First-principles data

Crystal & Symmetry & Case & Theory & Remark & Result \\
\hline
ordered TaSnS₃.₅Se₀.₅ & P3m1 & - & r2SCAN+D3(BJ)-ATM+SOC & - & average volume per atom 21.8 Å³/atom \\
CsRbMgCrH6 & P3m1 & spins alternating (0001) planes & r2SCAN+rVV10 & - & average volume per atom 16.4 Å³/atom \\
Mo1 Ta1 W2 & Fm3̄m & - & vdW-DF2 & without LO-TO splitting & maximum zone-center phonon frequency (no LO-TO splitting) 202 cm⁻¹ \\
Co1 Ir3 Ni2 Y6 Zn3 & Imm2 & -2.25% [001] uniaxial strain, lateral dimensions fixed & DFT-PBEsol & - & electronic DOS in a window of about ±0.4 eV centered on the Fermi energy 0.674 states/eV per atom; strain energy per atom 5.671 meV/atom; σ (uniaxial, tension positive) -4.205 GPa \\
Fe1 Ir2 Mo1 & P4/mmm & - & hybrid DFT (HSE06) & - & calculated band-gap energy 0.00 eV \\
Pb2SnZnTe4 & C2/m & - & DFT-PBEsol & - & average volume per atom 29.9 Å³/atom \\
Au3 In4 & C2/m & - & SevenNet-0 (machine-learned potential) & - & Hill shear modulus 8.27 GPa; polycrystalline Young's modulus (Hill) 23.63 GPa; ν (Hill average) 0.429; vL (polycrystal) 2.535 km s⁻¹; aggregate shear-wave velocity VS 0.895 km s⁻¹; Debye temperature from elastic wave velocities 104.8 K \\
Ag1 Ba1 Se3 Y1 & Cmcm & biaxially strained by -2% in the (001) plane & MACE-MPA-0 (machine-learned potential) & - & strain energy per atom 6.853 meV/atom; ⟨σ∥⟩ (tension positive) -2.068 GPa \\
Ag1 As2 Te2 Y3 & P4̄m2 & - & PET-MAD-S 1.6 (machine-learned potential) & - & softest optical mode frequency at q = 0 (negative if unstable) 14.71 cm⁻¹ \\
Cu2 Ni5 & Immm & - & DFT (r2SCAN) & - & average volume per atom 10.8 Å³/atom \\
Cs1 Cu1 Se1 & P6₃/mmc & - & DFT (LDA) & - & calculated direct band gap 0.416 eV \\
ordered Na₂AuI₂.₅Cl₀.₅ & C2/m & - & hybrid DFT (HSE06) & - & mean distance between the gold site and the 5 closest atoms 2.975 Å \\
rock salt CdO & - & ε_biax = +2% in the (110) plane, all other strains zero & DFT (LDA) & - & electronic DOS in a window of about ±0.2 eV centered on the Fermi energy 0.254 states/eV per atom; mean Fermi speed 2.259 10⁵ m/s \\
Au3 Ca1 Ni2 & P6/mmm & - & SevenNet-0 (machine-learned potential) & - & C44 35.54 GPa; ν (Hill average) 0.354; vL (polycrystal) 4.089 km s⁻¹; aggregate shear-wave velocity VS 1.945 km s⁻¹; Debye temperature from elastic wave velocities 246.9 K \\
Mn1 O6 Sc2 Zr1 & R3 & - & PET-OMat-S (machine-learned potential) & without LO-TO splitting & maximum zone-center phonon frequency (no LO-TO splitting) 629 cm⁻¹ \\
ZrRuCoGa & F-43m & - & r2SCAN-L & - & electronic DOS in a window of about ±0.2 eV centered on the Fermi energy 0.131 states/eV per atom \\